YHfGe4 (Amm2) was studied in DFT-r2SCAN, where its imaginary part of the interband dielectric function at 0.5 eV equals 58, its imaginary part of the interband dielectric function at 0.75 eV equals 40, its imaginary part of the interband dielectric function at 1 eV equals 37, its imaginary part of the interband dielectric function at 1.25 eV equals 32, its imaginary part of the interband dielectric function at 1.5 eV equals 29 and its imaginary part of the interband dielectric function at 2 eV equals 19.

Within DFT-r2SCAN, Zn5Ga (No. 65) is found to have an imaginary part of the interband dielectric function at 3 eV of 9.4 and an imaginary part of the interband dielectric function at 5 eV of 1.5.

Within DFT-r2SCAN, YRu2Zn2B (P4/mmm) is found to have an imaginary part of the interband dielectric function at 0.5 eV of 55, an imaginary part of the interband dielectric function at 0.75 eV of 40, an imaginary part of the interband dielectric function at 1 eV of 24, an imaginary part of the interband dielectric function at 1.25 eV of 15, an imaginary part of the interband dielectric function at 1.5 eV of 11 and an imaginary part of the interband dielectric function at 2 eV of 16.

InCrSe2 (No. 160) was studied in DFT-r2SCAN, where its imaginary part of the interband dielectric function at 0.5 eV equals 1.1, its imaginary part of the interband dielectric function at 0.75 eV equals 3.8, its imaginary part of the interband dielectric function at 1 eV equals 5.7, its imaginary part of the interband dielectric function at 1.25 eV equals 10, its imaginary part of the interband dielectric function at 1.5 eV equals 12 and its imaginary part of the interband dielectric function at 2 eV equals 12.

Within DFT-r2SCAN, LaYPd2 (No. 38) is found to have an imaginary part of the interband dielectric function at 0.5 eV of 58, an imaginary part of the interband dielectric function at 0.75 eV of 43, an imaginary part of the interband dielectric function at 1 eV of 22, an imaginary part of the interband dielectric function at 1.25 eV of 13, an imaginary part of the interband dielectric function at 1.5 eV of 14 and an imaginary part of the interband dielectric function at 2 eV of 16.

Within DFT-r2SCAN, LaRuGa (No. 62) is found to have an imaginary part of the interband dielectric function at 3 eV of 14 and an imaginary part of the interband dielectric function at 5 eV of 7.4.

Mg4IrAg (No. 12) was studied in DFT-r2SCAN, where its imaginary part of the interband dielectric function at 3 eV equals 14 and its imaginary part of the interband dielectric function at 5 eV equals 3.6.

Within DFT-r2SCAN, YIrIn4 (Pmma) is found to have an imaginary part of the interband dielectric function at 0.5 eV of 30, an imaginary part of the interband dielectric function at 0.75 eV of 30, an imaginary part of the interband dielectric function at 1 eV of 32, an imaginary part of the interband dielectric function at 1.25 eV of 42, an imaginary part of the interband dielectric function at 1.5 eV of 40 and an imaginary part of the interband dielectric function at 2 eV of 32.

Within DFT-r2SCAN, LaRhGe2 (No. 63) is found to have an imaginary part of the interband dielectric function at 0.5 eV of 38, an imaginary part of the interband dielectric function at 0.75 eV of 28, an imaginary part of the interband dielectric function at 1 eV of 19, an imaginary part of the interband dielectric function at 1.25 eV of 18, an imaginary part of the interband dielectric function at 1.5 eV of 17 and an imaginary part of the interband dielectric function at 2 eV of 14.

Within DFT-r2SCAN, CaMg2Ga6 (No. 191) is found to have an imaginary part of the interband dielectric function at 3 eV of 13 and an imaginary part of the interband dielectric function at 5 eV of 4.0.

Within DFT-r2SCAN, Ti3Ni4Ge2Si2 (Immm) is found to have an imaginary part of the interband dielectric function at 0.5 eV of 66, an imaginary part of the interband dielectric function at 0.75 eV of 36, an imaginary part of the interband dielectric function at 1 eV of 29, an imaginary part of the interband dielectric function at 1.25 eV of 29, an imaginary part of the interband dielectric function at 1.5 eV of 24 and an imaginary part of the interband dielectric function at 2 eV of 26.

Within DFT-r2SCAN, WCoP (Pnma) is found to have an imaginary part of the interband dielectric function at 3 eV of 19 and an imaginary part of the interband dielectric function at 5 eV of 13.

Within DFT-r2SCAN, SrPdCuSb2 (No. 119) is found to have an imaginary part of the interband dielectric function at 0.5 eV of 22, an imaginary part of the interband dielectric function at 0.75 eV of 13, an imaginary part of the interband dielectric function at 1 eV of 9.2, an imaginary part of the interband dielectric function at 1.25 eV of 24, an imaginary part of the interband dielectric function at 1.5 eV of 20 and an imaginary part of the interband dielectric function at 2 eV of 12.

Within DFT-r2SCAN, Zr2SnSb2 (No. 127) is found to have an imaginary part of the interband dielectric function at 3 eV of 19 and an imaginary part of the interband dielectric function at 5 eV of 11.

Hf3Mo2Pt (No. 164) was studied in DFT-r2SCAN, where its imaginary part of the interband dielectric function at 0.5 eV equals 120, its imaginary part of the interband dielectric function at 0.75 eV equals 46, its imaginary part of the interband dielectric function at 1 eV equals 30, its imaginary part of the interband dielectric function at 1.25 eV equals 33, its imaginary part of the interband dielectric function at 1.5 eV equals 33 and its imaginary part of the interband dielectric function at 2 eV equals 26.

Within DFT-r2SCAN, Ta3Cr2Ru (No. 123) is found to have an imaginary part of the interband dielectric function at 3 eV of 25 and an imaginary part of the interband dielectric function at 5 eV of 15.

Within DFT-r2SCAN, Ti2PdC (Cmcm) is found to have an imaginary part of the interband dielectric function at 3 eV of 16 and an imaginary part of the interband dielectric function at 5 eV of 9.1.

Within DFT-r2SCAN, Sc8As4S3 (No. 12) is found to have an imaginary part of the interband dielectric function at 3 eV of 7.9 and an imaginary part of the interband dielectric function at 5 eV of 7.7.

Y2Mg3Ag4 (No. 164) was studied in DFT-r2SCAN, where its imaginary part of the interband dielectric function at 3 eV equals 8.4 and its imaginary part of the interband dielectric function at 5 eV equals 5.3.

Within DFT-r2SCAN, Sr5Pt2Ga5 (C2/m) is found to have an imaginary part of the interband dielectric function at 0.5 eV of 71, an imaginary part of the interband dielectric function at 0.75 eV of 40, an imaginary part of the interband dielectric function at 1 eV of 27, an imaginary part of the interband dielectric function at 1.25 eV of 19, an imaginary part of the interband dielectric function at 1.5 eV of 15 and an imaginary part of the interband dielectric function at 2 eV of 9.2.

V4Mo3Ir (No. 123) was studied in DFT-r2SCAN, where its imaginary part of the interband dielectric function at 3 eV equals 26 and its imaginary part of the interband dielectric function at 5 eV equals 12.

Within DFT-r2SCAN, Sc11Pt4Al9 (Cmmm) is found to have an imaginary part of the interband dielectric function at 3 eV of 13 and an imaginary part of the interband dielectric function at 5 eV of 8.9.

ScCo4Zn8 (I4/mmm) was studied in DFT-r2SCAN, where its imaginary part of the interband dielectric function at 0.5 eV equals 74, its imaginary part of the interband dielectric function at 0.75 eV equals 38, its imaginary part of the interband dielectric function at 1 eV equals 25, its imaginary part of the interband dielectric function at 1.25 eV equals 22, its imaginary part of the interband dielectric function at 1.5 eV equals 22 and its imaginary part of the interband dielectric function at 2 eV equals 19.

CaIrZnIn (No. 12) was studied in DFT-r2SCAN, where its imaginary part of the interband dielectric function at 0.5 eV equals 69, its imaginary part of the interband dielectric function at 0.75 eV equals 42, its imaginary part of the interband dielectric function at 1 eV equals 26, its imaginary part of the interband dielectric function at 1.25 eV equals 22, its imaginary part of the interband dielectric function at 1.5 eV equals 22 and its imaginary part of the interband dielectric function at 2 eV equals 18.